Computed values

Pt2IrB2(100) slab (#12), 12.1 Å thick film by SCAN+rVV10 (remark: doubtful: it includes the strain energy of another functional's geometry) -> surface energy 2.33 J m-2
HgSnS (P21/m), (010) surface, 9.9 Å film by PBEsol+D3(BJ) (remark: doubtful: it includes the strain energy of another functional's geometry) -> surface energy 0.64 J m-2
Hf3Se (I-4), (100) surface, 10.8 Å film by MACE-MPA-0 (machine-learned potential) -> surface energy 1.52 J m-2
CuPt2(0001) slab (#194), 19.7 Å thick film by r²SCAN+D3(BJ)-ATM -> surface energy 1.34 J m-2
Cu2LaP2(100) slab (#139), 7.7 Å thick film by DFT-PBEsol -> surface energy 1.21 J m-2
Pd2PtGe4(11-20) slab (#166), 7.9 Å thick film by DFT-PBEsol -> surface energy 1.10 J m-2
Ru3Nb2Ti(110) slab (#123), 10.7 Å thick film by hybrid DFT (HSE06) (remark: doubtful: it includes the strain energy of another functional's geometry) -> surface energy 2.45 J m-2
yttrium indium oxide(100) slab (#62), 5.8 Å thick film by r²SCAN+rVV10 -> surface energy 1.58 J m-2
CrLaSe3(010) slab (#62), 5.9 Å thick film by SOGGA (remark: doubtful: it includes the strain energy of another functional's geometry) -> surface energy 1.00 J m-2
Zr2N(110) slab (#141), 7.9 Å thick film by PET-OMat-S (machine-learned potential) -> surface energy 2.06 J m-2
BiPd2Ca2(010) slab (#15), 8.5 Å thick film by DFT (r2SCAN) -> surface energy 0.76 J m-2
Cu2AgPd3(10-10) slab (#164), 7.1 Å thick film by DFT (r2SCAN) -> surface energy 1.64 J m-2
V2TiN(100) slab (#129), 7.5 Å thick film by hybrid DFT (HSE06) (remark: doubtful: it includes the strain energy of another functional's geometry) -> surface energy 2.87 J m-2
ZnK4Sb2(11-20) slab (#166), 14.8 Å thick film by MACE-MPA-0 (machine-learned potential) -> surface energy 0.25 J m-2
V2WFe (Fm-3m), (110) surface, 4.2 Å film by DFT (LDA) (remark: doubtful: it includes the strain energy of another functional's geometry) -> surface energy 3.31 J m-2
Mn4MoV5(101) slab (#123), 5.6 Å thick film by MACE-MPA-0 (machine-learned potential) -> surface energy 3.03 J m-2
Sn3Pb3SeTe5(110) slab (#10), 7.7 Å thick film by DFT (r2SCAN) -> surface energy 0.28 J m-2
LuSeO3F(010) slab (#11), 10.3 Å thick film by DFT-PBEsol -> surface energy 0.46 J m-2
PdRb2F3Cl(110) slab (#38), 5.3 Å thick film by r²SCAN+SOC (remark: doubtful: it includes the strain energy of another functional's geometry) -> surface energy 0.26 J m-2
AgPtRu2(11-20) slab (#160), 4.1 Å thick film by hybrid DFT (HSE06) (remark: doubtful: it includes the strain energy of another functional's geometry) -> surface energy 2.18 J m-2
Pd3V2(100) slab (#63), 13.5 Å thick film by MS-B86bl (remark: doubtful: it includes the strain energy of another functional's geometry) -> surface energy 1.46 J m-2
HgCd4SeTe4(100) slab (#44), 4.5 Å thick film by hybrid DFT (HSE06) -> surface energy 0.17 J m-2
Sn4Rh(110) slab (#142), 8.9 Å thick film by DFT-PBEsol -> surface energy 0.81 J m-2
Ga6YCa2(10-10) slab (#191), 19.0 Å thick film by DFT-PBEsol -> surface energy 1.05 J m-2